DFT results

We ran SCAN on Sn2As2Te5 (space group P-3m1) (+2% biaxial strain in the (0001) plane) (remark: doubtful: the gap is so narrow that the bands may be crossed or inverted) and found that its calculated smallest direct gap is 0.125 eV. We ran SCAN+rVV10 on AgAuAl₂O₄ (space group P-6m2) (1 + 1 superlattice) and found that its calculated band gap is 0.60 eV. When Cr₈Al₃C (space group P422) is calculated with DFT (r2SCAN), the formation energy is 0.47 eV per atom. When AsSCl (space group P6₃mc) is calculated with GAM, the hole mass (harmonic mean over directions) is 1.137 m_e.